Calculated properties

crystal & symmetry & theory & average spin splitting at the Fermi level (r2SCAN) [meV] \\
\hline
cubic BiCaPt & #216 & r2SCAN with spin-orbit coupling & 116 \\